Calculated properties

compound, symmetry, case, theory, remark, result
Ag3BiO4, "Fmm2, orthorhombic", -, DFT-PBEsol, -, volume 16.8 Å³ per atom
HfZrO2Se2, "Pmm2, orthorhombic", P = 10 GPa, DFT-PBEsol, doubtful, mean electronic relative permittivity 11.52; long-wavelength refractive index (mean over directions) 3.393
KMg4As3, "P4/mmm, tetragonal", -, DFT (r2SCAN), -, hole mass (harmonic mean over directions) 0.653 m_e
TaMoC2, "P-6m2, hexagonal", -, DFT (LDA), -, formation energy -0.24 eV per atom